Simulation summary

Task: estimate the DFT (r2SCAN) result for YAu4Sb in F-43m, No. 216.
Answer: N(E_F) with SOC 0.18 per eV per atom

Task: estimate the r2SCAN+rVV10 result for Ba6RhI3Br2 in C2/m.
Answer: N(E_F) with SOC 0.25 per eV per atom

Q: What does DFT (r2SCAN) give for TaPd3Pt4 in I4/mmm?
A: The N(E_F) with SOC is 0.65 per eV per atom.

Q: What does DFT (r2SCAN) give for Sc4AuAlC2 in P-6m2, No. 187?
A: The N(E_F) with SOC is 0.40 per eV per atom.